decomposition of surface-bound CH3C(C)C(CH)CH3 to surface-bound CH3C(C)C(C)CH3 and hydrogen adatom on Ru(10-11) | harmonic transition-state theory on r²SCAN+rVV10//rev-vdW-DF2 (remark: the same calculation in rev-vdW-DF2 missed its lab check on barriers) | log10 of the forward rate constant in s⁻¹ at 200 °C: 9.5 | log10 of the forward rate constant in s⁻¹ at 300 °C: 10.2 | log10 of the forward rate constant in s⁻¹ at 400 °C: 10.7 | log10(k_rev/s⁻¹) at 300 °C, per site at unit coverages: 3.9